Simulation summary

Formula	Space group	System	Theory	Remark	Surface formation energy [J/m²]
Sc₈InS₄ (101) surface	#87	slab thickness = 6.9 Å	PBEsol	-	1.37
Mg₂Pt₃Pd₈ (010) surface	#2	slab thickness = 17.7 Å	rev-vdW-DF2	doubtful: it includes the strain energy of another functional's geometry	1.88
ZrTa₅Mo₆ (001) surface	#71	slab thickness = 6.8 Å	HSE03	doubtful: it includes the strain energy of another functional's geometry	3.01
Zr3VIn2C2	P3m1	(11-20) surface, 6.5 Å film	LDA	doubtful: it includes the strain energy of another functional's geometry	2.15
MoAs₂ (molybdenum diarsenide)	#12	(010)-oriented surface, slab thickness = 6.6 Å	PET-OMat-S (machine-learned potential)	-	1.30
HfNbMn₂ (110) surface	#123	slab thickness = 4.3 Å	LDA	doubtful: it includes the strain energy of another functional's geometry	2.59
TiRhPtZn (100) surface	#119	slab thickness = 10.0 Å	vdW-DF2	doubtful: it includes the strain energy of another functional's geometry	1.50
PtAu₃ (100) surface	#139	slab thickness = 6.2 Å	PET-OMAD-S (machine-learned potential)	-	1.45
VTe4	P4/mcc	(100) surface, 12.7 Å film	LDA	doubtful: it includes the strain energy of another functional's geometry	0.24
YGeS (100) surface	#139	slab thickness = 7.5 Å	HISS	doubtful: it includes the strain energy of another functional's geometry	1.07
Ba₂AlSiP (010) surface	#11	slab thickness = 17.3 Å	r²SCAN	-	0.76
ordered Hg₀.₂₅Zn₀.₇₅Se (112̄0) surface	#156	slab thickness = 10.1 Å	LDA	doubtful: it includes the strain energy of another functional's geometry	0.35
ordered Cd₀.₂Hg₀.₄Zn₀.₄Se (010) surface	#44	slab thickness = 8.3 Å	LDA	doubtful: it includes the strain energy of another functional's geometry	0.38
ScNi2Zn	P4/mmm	(110) surface, 11.0 Å film	HSE06	doubtful: it includes the strain energy of another functional's geometry	1.39
HfTi₂O (100) surface	#65	slab thickness = 6.9 Å	r²SCAN	-	2.04
Hf₂WIrO₈ (010) surface	#35	slab thickness = 10.2 Å	MACE-MPA-0 (machine-learned potential)	-	0.75